Simulation summary

## scandium disilicide in P6/mmm
HSE06 results
remark: doubtful: it includes the strain energy of another functional's geometry
energy of formation: -0.36 eV/atom

## VMnCoPt in Pmmm
BLYP results
remark: doubtful
energy of formation: -0.33 eV/atom